Computed values

When the etch step (*O)3Si(OCH3) + H2O(g) → (*O)2Si(OCH3)(OH) + *OH (H2O breaking the Si-O back bond) on α-cristobalite SiO2 (101) slab, OCH3 coverage 4.9 nm⁻² (1.63 nm² surface cell) is calculated with r2SCAN+rVV10, the change in the cell's outward dipole (with the products adsorbed, from the surface before the step) is 0.26 e Å. When the reaction Si-H* + Al(iBu)3 → Si-Al(iBu)2* + isobutane (ligand exchange on a hydrogen-ended surface) on H:Si(100)-2×1 with both atoms of every dimer singly terminated (1.18 nm² supercell) is calculated with r2SCAN+rVV10, the change in the cell's outward dipole (after the step, with any gaseous product gone, from the surface before the step) is 0.22 e Å.